{"formula": "TaW₂Mo₂(100) surface", "sg": "No. 12", "case": "6.5 Å film", "xc": "DFT-PBEsol", "surface energy per unit area [J m⁻²]": 3.8}
{"formula": "SrCuO₂(001) surface", "sg": "No. 63", "case": "8.0 Å film", "xc": "DFT-PBE", "surface energy per unit area [J m⁻²]": 0.7}
{"formula": "InN(101̄0) surface", "case": "15.5 Å film", "xc": "MACE-MPA-0 (machine-learned potential)", "surface energy per unit area [J m⁻²]": 1.3}
{"formula": "C14 ZrAl₂(101̄0) surface", "sg": "No. 194", "case": "13.7 Å film", "xc": "PET-MAD-S 1.6 (machine-learned potential)", "surface energy per unit area [J m⁻²]": 1.8}
{"formula": "YSc2N3", "sg": "P-3m1", "case": "(10-10) surface, 5.6 Å film", "xc": "PET-MAD-S 1.6 (machine-learned potential)", "surface energy per unit area [J m⁻²]": 3.1}
{"formula": "MgCdZn4O6", "sg": "Cm", "case": "(010) surface, 10.0 Å film", "xc": "vdW-DF-cx", "remark": "doubtful: it includes the strain energy of another functional's geometry", "surface energy per unit area [J m⁻²]": 1.3}
{"formula": "MgBi2TiO6", "sg": "R-3", "case": "(11-20) surface, 11.3 Å film", "xc": "SevenNet-0 (machine-learned potential)", "surface energy per unit area [J m⁻²]": 0.7}
{"formula": "MgCuAs(001) surface", "sg": "No. 129", "case": "18.7 Å film", "xc": "DFT-PBEsol", "surface energy per unit area [J m⁻²]": 0.7}
{"formula": "h-TiAl₂(100) surface", "case": "5.9 Å film", "xc": "DFT-PBEsol", "surface energy per unit area [J m⁻²]": 1.9}
{"formula": "TiAl4", "sg": "C2/m", "case": "(100) surface, 3.6 Å film", "xc": "r²SCAN+rVV10", "remark": "doubtful: it includes the strain energy of another functional's geometry", "surface energy per unit area [J m⁻²]": 1.7}
{"formula": "Ni2Cu5", "sg": "C2/m", "case": "(100) surface, 4.1 Å film", "xc": "DFT-r2SCAN", "surface energy per unit area [J m⁻²]": 2.0}
{"formula": "β-Sn₃N₄(0001) surface", "sg": "No. 176", "case": "5.2 Å film", "xc": "rev-vdW-DF2", "remark": "doubtful: it includes the strain energy of another functional's geometry", "surface energy per unit area [J m⁻²]": 1.7}